DFT results

CdSb2O6 (space group P-31m)
functional: r²SCAN
max. phonon frequency: 698 cm⁻¹
highest LO phonon frequency at Γ: 698 cm⁻¹
mean phonon frequency: 381 cm⁻¹
Debye temperature from the first moment of the phonon density of states: 730 K
widest phononic band gap: 95 cm⁻¹
zero-point vibrational energy: 70.8 meV per atom

monoclinic ScSe₂ (space group C2/m)
functional: r²SCAN
max. phonon frequency: 297 cm⁻¹
mean phonon frequency: 162 cm⁻¹
Debye temperature from the first moment of the phonon density of states: 310 K
widest phononic band gap: 0 cm⁻¹
zero-point vibrational energy: 30.1 meV per atom
specific heat capacity at constant volume c_V (T = 298 K): 0.348 J/(g K)

trigonal BaMg₂Sb₂ (space group P3̄m1)
functional: r2SCAN+rVV10
max. phonon frequency: 269 cm⁻¹
highest LO phonon frequency at Γ: 265 cm⁻¹
mean phonon frequency: 141 cm⁻¹
Debye temperature from the first moment of the phonon density of states: 271 K
widest phononic band gap: 52 cm⁻¹
zero-point vibrational energy: 26.3 meV per atom

C4H4BrN2NaO3 (space group C2/c)
functional: r2SCAN+rVV10
max. phonon frequency: 3260 cm⁻¹
highest LO phonon frequency at Γ: 3260 cm⁻¹
mean phonon frequency: 913 cm⁻¹
Debye temperature from the first moment of the phonon density of states: 1752 K
widest phononic band gap: 1210 cm⁻¹
zero-point vibrational energy: 169.8 meV per atom

monoclinic Nb₂V₂C₃ (space group C2/m)
functional: r²SCAN
max. phonon frequency: 721 cm⁻¹
mean phonon frequency: 407 cm⁻¹
Debye temperature from the first moment of the phonon density of states: 781 K
widest phononic band gap: 202 cm⁻¹
zero-point vibrational energy: 75.7 meV per atom
specific heat capacity at constant volume c_V (T = 298 K): 0.387 J/(g K)

hexagonal Y₂AgAuO₄ (space group P6̄m2)
functional: r²SCAN
max. phonon frequency: 680 cm⁻¹
highest LO phonon frequency at Γ: 680 cm⁻¹
mean phonon frequency: 280 cm⁻¹
Debye temperature from the first moment of the phonon density of states: 537 K
widest phononic band gap: 22 cm⁻¹
zero-point vibrational energy: 52.1 meV per atom

orthorhombic C₅HF₄N (space group Pnma)
functional: r2SCAN+rVV10
max. phonon frequency: 3242 cm⁻¹
mean phonon frequency: 762 cm⁻¹
Debye temperature from the first moment of the phonon density of states: 1461 K
widest phononic band gap: 1579 cm⁻¹
zero-point vibrational energy: 141.6 meV per atom
specific heat capacity at constant volume c_V (T = 298 K): 0.927 J/(g K)

LaMnSbO6 (space group P312)
functional: r2SCAN+U
max. phonon frequency: 711 cm⁻¹
highest LO phonon frequency at Γ: 697 cm⁻¹
mean phonon frequency: 379 cm⁻¹
Debye temperature from the first moment of the phonon density of states: 726 K
widest phononic band gap: 72 cm⁻¹
zero-point vibrational energy: 70.4 meV per atom

tetragonal YFe₂Si₂ (space group I4/mmm)
functional: r²SCAN
max. phonon frequency: 442 cm⁻¹
mean phonon frequency: 240 cm⁻¹
Debye temperature from the first moment of the phonon density of states: 460 K
widest phononic band gap: 53 cm⁻¹
zero-point vibrational energy: 44.6 meV per atom
specific heat capacity at constant volume c_V (T = 298 K): 0.429 J/(g K)

alpha-BaZn₂As₂
functional: r²SCAN
max. phonon frequency: 229 cm⁻¹
highest LO phonon frequency at Γ: 229 cm⁻¹
mean phonon frequency: 132 cm⁻¹
Debye temperature from the first moment of the phonon density of states: 252 K
widest phononic band gap: 0 cm⁻¹
zero-point vibrational energy: 24.5 meV per atom

orthorhombic Ca₂GaRhO₅ (space group Cmc2₁)
functional: r²SCAN
max. phonon frequency: 700 cm⁻¹
highest LO phonon frequency at Γ: 700 cm⁻¹
mean phonon frequency: 346 cm⁻¹
Debye temperature from the first moment of the phonon density of states: 664 K
widest phononic band gap: 0 cm⁻¹
zero-point vibrational energy: 64.3 meV per atom

monoclinic Sm₂MgIrO₆ (space group P2₁/c)
functional: r²SCAN
remark: may be too low, without LO-TO splitting
max. phonon frequency: 690 cm⁻¹

orthorhombic Li₂TaO₃ (space group Immm)
functional: r²SCAN
remark: may be too low, without LO-TO splitting
max. phonon frequency: 751 cm⁻¹

tetragonal RbGdTe₄ (space group P4/nbm)
functional: r2SCAN+rVV10
max. phonon frequency: 181 cm⁻¹
mean phonon frequency: 92 cm⁻¹
Debye temperature from the first moment of the phonon density of states: 177 K
widest phononic band gap: 34 cm⁻¹
zero-point vibrational energy: 17.1 meV per atom
specific heat capacity at constant volume c_V (T = 298 K): 0.195 J/(g K)

Cs2PO3F (space group Pnma)
functional: r²SCAN
max. phonon frequency: 1200 cm⁻¹
highest LO phonon frequency at Γ: 1200 cm⁻¹
mean phonon frequency: 342 cm⁻¹
Debye temperature from the first moment of the phonon density of states: 656 K
widest phononic band gap: 289 cm⁻¹
zero-point vibrational energy: 63.6 meV per atom

NdRh3B (space group Pm-3m)
functional: r²SCAN
max. phonon frequency: 602 cm⁻¹
mean phonon frequency: 216 cm⁻¹
Debye temperature from the first moment of the phonon density of states: 414 K
widest phononic band gap: 223 cm⁻¹
zero-point vibrational energy: 40.1 meV per atom
specific heat capacity at constant volume c_V (T = 298 K): 0.239 J/(g K)

trigonal SrPtTeO₆ (space group P312)
functional: r²SCAN
max. phonon frequency: 689 cm⁻¹
highest LO phonon frequency at Γ: 684 cm⁻¹
mean phonon frequency: 380 cm⁻¹
Debye temperature from the first moment of the phonon density of states: 730 K
widest phononic band gap: 136 cm⁻¹
zero-point vibrational energy: 70.8 meV per atom

monoclinic Ho₂HgO₄ (space group C2/m)
functional: r²SCAN
max. phonon frequency: 723 cm⁻¹
highest LO phonon frequency at Γ: 723 cm⁻¹
mean phonon frequency: 290 cm⁻¹
Debye temperature from the first moment of the phonon density of states: 557 K
widest phononic band gap: 11 cm⁻¹
zero-point vibrational energy: 54.0 meV per atom

monoclinic La₂ScTiO₆ (space group P2₁/c)
functional: r2SCAN+U
max. phonon frequency: 672 cm⁻¹
mean phonon frequency: 309 cm⁻¹
Debye temperature from the first moment of the phonon density of states: 592 K
widest phononic band gap: 86 cm⁻¹
zero-point vibrational energy: 57.4 meV per atom
specific heat capacity at constant volume c_V (T = 298 K): 0.435 J/(g K)

rhombohedral Ca₂P₂Se₆ (space group R3̄)
functional: r2SCAN+rVV10
max. phonon frequency: 488 cm⁻¹
mean phonon frequency: 192 cm⁻¹
Debye temperature from the first moment of the phonon density of states: 369 K
widest phononic band gap: 120 cm⁻¹
zero-point vibrational energy: 35.8 meV per atom
specific heat capacity at constant volume c_V (T = 298 K): 0.368 J/(g K)

Rb3Cu2Cl7 (space group Ccce)
functional: r2SCAN+rVV10
max. phonon frequency: 323 cm⁻¹
highest LO phonon frequency at Γ: 323 cm⁻¹
mean phonon frequency: 133 cm⁻¹
Debye temperature from the first moment of the phonon density of states: 256 K
widest phononic band gap: 19 cm⁻¹
zero-point vibrational energy: 24.8 meV per atom

hexagonal Dy₃CuGeS₇ (space group P6₃)
functional: r²SCAN
max. phonon frequency: 438 cm⁻¹
highest LO phonon frequency at Γ: 438 cm⁻¹
mean phonon frequency: 203 cm⁻¹
Debye temperature from the first moment of the phonon density of states: 390 K
widest phononic band gap: 33 cm⁻¹
zero-point vibrational energy: 37.8 meV per atom

orthorhombic CrUO₄ (chromium monouranate) (space group Pbcn)
functional: r2SCAN+U
max. phonon frequency: 725 cm⁻¹
mean phonon frequency: 352 cm⁻¹
Debye temperature from the first moment of the phonon density of states: 675 K
widest phononic band gap: 29 cm⁻¹
zero-point vibrational energy: 65.4 meV per atom
specific heat capacity at constant volume c_V (T = 298 K): 0.327 J/(g K)

monoclinic RbHB₂P₂O₉ (space group P2₁/c)
functional: r²SCAN
max. phonon frequency: 2218 cm⁻¹
highest LO phonon frequency at Γ: 2218 cm⁻¹
mean phonon frequency: 637 cm⁻¹
Debye temperature from the first moment of the phonon density of states: 1223 K
widest phononic band gap: 706 cm⁻¹
zero-point vibrational energy: 118.5 meV per atom